First-principles data

compound & space group & case & functional & remark & total magnetization of the cell [μB] & maximum atom-resolved spin moment [μB] \\
\hline
ordered CsCl0.6Br0.4 & Cmmm & Va_Cs^0 (site 2 of 3), cell size N_atoms = 30 & PW91 & doubtful: the moment doesn't fit the electron count, so bands are partly filled on this k-mesh & 0.538 & 0.111 \\
LiCl & Immm & Zn_Li, (110)-oriented, in-plane biaxial strain of +1.5%, 1 of 27 sites doped & r²SCAN+rVV10 & - & 1 & 0.402 \\
2H-ScCuO2 & - & Va_Cu^0, cell size N_atoms = 32 & PBE & doubtful & 0.474 & 0.136 \\
SnSe2O6 & P21/c & N substituting for O (site 2 of 3), 4.17% N & PBEsol & - & 1.001 & 0.561 \\
ordered W0.5Mo0.5O3 & P4mm & Va_O^0 (next to 1 Mo), cell size N_atoms = 32 & HSE06 & doubtful & 0.500 & 0.100 \\
hexagonal-diamond Ge & P63/mmc & N substituting for Ge, under -2% of biaxial strain in the (0001) plane, 25% N & PBE & doubtful & 0.084 & 0.015 \\
WMoSe4 & P-1 & Bi substituting for Mo, 1 in 4 & PBE+D3(BJ) & doubtful & 0.240 & 0.041 \\
Zn5STe4 & R3m & Ga substituting for Zn (site 2 of 5), 1 in 20 & PBEsol & doubtful: the moment doesn't fit the electron count, so bands are partly filled on this k-mesh & 0.557 & 0.142 \\
cubic Mg2Ge & - & Va_Mg^0, cell size N_atoms = 24 & WC & doubtful & 0.193 & 0.024 \\
zinc-blende ZnS & F-43m & Cu_Zn, with 25% copper & PBE+D3(BJ) & doubtful & 0.308 & 0.118 \\
GaAlN2 & C222 & Cd substituting for Al, under -1.5% of biaxial strain in the (110) plane ({100} on the underlying cubic axes), 1 in 8 & PBE+D3(BJ) & doubtful: the moment doesn't fit the electron count, so bands are partly filled on this k-mesh & 0.602 & 0.037 \\
HfC & P63mc & N substituting for C (site 1 of 2), 25% N & PBEsol & doubtful & 0.034 & 0.004 \\
monoclinic ZrO2 & P21/c & H substituting for O (3-fold site), 1 in 16 & PBEsol & doubtful: the moment doesn't fit the electron count, so bands are partly filled on this k-mesh & 0.593 & 0.054 \\
RbLuOS & R3m & neutral Lu vacancy, 28-atom cell & PBE & - & 1 & 0.253 \\
WS2 & - & As substituting for S in a sheet, 7.14% As & r2SCAN & doubtful & 0.333 & 0.034 \\
2H-SiC & P63mc & Al substituting for Si, under -0.5% of biaxial strain in the (0001) plane, 12.5% Al & PBEsol & doubtful & 0.240 & 0.033 \\
MgO & P4_2/mnm & Cu_Mg, site fraction 1/16 & PBEsol & - & 1 & 0.703 \\
ordered In0.5Ga0.5N & P3m1 & Cd_Ga (site 3 of 3), site fraction 1/9 & PBE & doubtful & 0.319 & 0.032 \\
tetragonal zircon BiVO4 & I41/amd & neutral Bi vacancy, 36-atom cell & PBE+U & - & 2.922 & 0.374 \\
beta-InSe & P6_3/mmc & Sb_Se, site fraction 1/16 & B3LYP & doubtful & 0.500 & 0.127 \\
magnesite (MgCO3) & R-3c & H_O, site fraction 1/18 & PBEsol & - & 1 & 0.327 \\
Sc3AlN4 & R-3m & neutral Sc vacancy (site 1 of 2), 32-atom cell & r2SCAN & doubtful: the moment doesn't fit the electron count, so bands are partly filled on this k-mesh & 2.022 & 0.212 \\
SnSe2 & - & Bi_Sn in a sheet, with 14.3% bismuth & LDA & doubtful: the moment doesn't fit the electron count, so bands are partly filled on this k-mesh & 0.778 & 0.105 \\
Sn3S5Se & P3m1 & P_S (site 1 of 5), site fraction 1/20 & LDA & doubtful: the moment doesn't fit the electron count, so bands are partly filled on this k-mesh & 0.822 & 0.141 \\